Calculated properties

compound, space group, functional, density ρ [g/cm^3], E_hull (compound itself excluded from the hull) [meV atom⁻¹]
bismuth cobaltite, Pnma, r²SCAN+U, 8.90, 101